Simulation summary

- Al (Fm-3m), migration of the H interstitial, ignoring quantum-mechanical tunneling: PBEsol + harmonic transition-state theory on rescaled r2SCAN geometries and vibrations (remark: the same calculation in r2SCAN missed its lab check on activation energies) log10 of the diffusion coefficient in m²/s at 100 °C -8.7, log10 of the diffusion coefficient in m²/s at 400 °C -7.7, log10 of the diffusion coefficient in m²/s at 800 °C -7.3, diffusion E_a (local Arrhenius slope, 400 °C) 0.16 eV, log₁₀ of the diffusivity prefactor in m²/s at 400 °C -6.5
- alpha-BeO, vacant O site, charge 0, atom: Be with 3 O at 1.65 to 1.66 Å, 1.6 Å from the defect: PBEsol ΔSCF on r2SCAN geometries (remark: such values missed their lab check, which had only other elements) Be 1s XPS chemical shift relative to the defect-free host -0.44 eV
- Si(110) covered by nitrided SiO2, Si dangling bond (backed by three Si, a centre of the Pb family) near the interface, at a depth of 1.0 Å in the Si from interface 2: HSE (remark: one site in one model; this method failed its lab check) 0/-1 trap level above the valence band edge of amorphous SiO2 4.57 eV, trap depth below the conduction band of amorphous SiO2, 0/-1 transition 2.91 eV
- the gas-phase dissociation CF2ICF2I → CF2ICFI + F, parent molecule: tetrafluoro-1,2-diiodoethane: B2GP-PLYP-D3(BJ)//ωB97X-D3(BJ) (remark: not checked against measurements) dissociation energy at 0 K 4.69 eV